We ran HSE06 hybrid DFT on the V(Sn)–F(O) center in cassiterite (SnO2) (charge -2, spin 1/2, about C1 symmetry, nucleus: Sn with 6 O at 2.02 to 2.08 Å, 2.07 Å from the atom with the most spin) (remark: the isotropic part lacks core polarization) and found that its ¹¹⁹Sn isotropic hyperfine parameter is 240 MHz and its anisotropic part (A∥ − a)/2 of the ¹¹⁹Sn hyperfine interaction is 5.29 MHz.
When Sn on Si's site next to interstitial N in diamond cubic Si (Fd-3m) (charge 0, spin 1/2, about Cs symmetry, nucleus: Sn with 4 Si at 2.55 to 2.64 Å, part of the defect, 3.22 Å from the atom with the most spin) is calculated with PBEsol on HSE06 geometries (remark: sensitive to the k-mesh; the isotropic part lacks core polarization), the ¹¹⁹Sn isotropic hyperfine parameter is -520 MHz and the anisotropic part (A∥ − a)/2 of the ¹¹⁹Sn hyperfine interaction is 10.2 MHz.
When the Sn(Si)–C(Si) center in α-quartz SiO2 (P3_221, trigonal) (charge +1, spin 1/2, about C1 symmetry, nucleus: Sn with 4 O at 1.88 to 1.99 Å, part of the defect, 3.41 Å from the atom with the most spin) is calculated with PBEsol on HSE06 geometries (remark: the isotropic part lacks core polarization), the ¹¹⁹Sn isotropic hyperfine parameter is -1.92 MHz and the anisotropic part (A∥ − a)/2 of the ¹¹⁹Sn hyperfine interaction is -0.58 MHz.
We ran r2SCAN on HSE06 geometries on the H(i)–Sn(Hf) center in m-HfO2 (charge 0, spin 1/2, about C1 symmetry, nucleus: Sn with 6 O at 2.05 to 2.34 Å, part of the defect and with the most spin) (remark: this charge is never the stable one; the isotropic part lacks core polarization) and found that its ¹¹⁹Sn isotropic hyperfine parameter is -27106 MHz and its anisotropic part (A∥ − a)/2 of the ¹¹⁹Sn hyperfine interaction is -67.7 MHz.
We ran HSE06 hybrid DFT on the V(In)–Sn(In) center in bixbyite In2O3 (charge -1, spin 1/2, on the In site with 6 O at a mean 2.18 Å and the In site with 6 O at a mean 2.19 Å, about C1 symmetry, nucleus: Sn with 6 O at 1.99 to 2.15 Å, part of the defect, 5.36 Å from the atom with the most spin) (remark: this charge is never the stable one; the isotropic part lacks core polarization) and found that its ¹¹⁹Sn isotropic hyperfine parameter is 0.91 MHz and its anisotropic part (A∥ − a)/2 of the ¹¹⁹Sn hyperfine interaction is -0.21 MHz.
When Sn(Al) in α-Al2O3 (R-3c, rhombohedral) (charge 0, spin 1/2, about C3 symmetry, nucleus: Sn with 6 O at 2.07 to 2.21 Å, part of the defect and with the most spin) is calculated with r2SCAN on HSE06 geometries (remark: this charge is never the stable one; the isotropic part lacks core polarization), the ¹¹⁹Sn isotropic hyperfine parameter is -26187 MHz and the anisotropic part (A∥ − a)/2 of the ¹¹⁹Sn hyperfine interaction is -66.9 MHz.
We ran PBEsol on HSE06 geometries on Sn(Si) in beta-Si3N4 (charge -1, spin 1/2, about Cs symmetry, nucleus: Sn with 4 N at 2.03 to 2.11 Å, part of the defect and with the most spin) (remark: this charge is never the stable one; the isotropic part lacks core polarization) and found that its ¹¹⁹Sn isotropic hyperfine parameter is -11473 MHz and its anisotropic part (A∥ − a)/2 of the ¹¹⁹Sn hyperfine interaction is -151 MHz.